Task: estimate the HSE06+D3 result for CuAlP₂S₆ (P3̄).
Answer: calculated bandgap 3.2 eV

Task: estimate the DFT-r2SCAN result for La₃Ru₂Cu₂Zn₄ (Immm).
Answer: calculated bandgap 0.0 eV